Simulation summary

- Ta3V2Si3 (P6_3/mcm, #193): GGA-PBE net moment 0.00 μB/atom
- Li4Mo5O10 (C2, #5): r²SCAN+U net moment 0.11 μB/atom
- Co2CuGe2 (Pmma, #51): r²SCAN net moment 0.18 μB/atom
- Cs2WSe4 (Fd-3m): r²SCAN net moment 0.00 μB/atom
- Ti3MoAl4 (I4/mmm, #139): r²SCAN net moment 0.00 μB/atom
- Cs3Pd6Se8 (Amm2, #38): r²SCAN net moment 0.00 μB/atom
- NaInTe2 (I4/mcm): GGA-PBE net moment 0.00 μB/atom
- RbNaCdSe2 (Cccm): r²SCAN+rVV10 net moment 0.00 μB/atom
- LaLuS3 (Cmcm, #63): r²SCAN+rVV10 net moment 0.00 μB/atom
- Li2MgSiO4 (Imma, #74): r²SCAN+U net moment 0.00 μB/atom
- LiFeO2 (Imma, #74): r²SCAN+U net moment 0.00 μB/atom
- Rb2Te3 (Cmc2_1, #36): r²SCAN net moment 0.00 μB/atom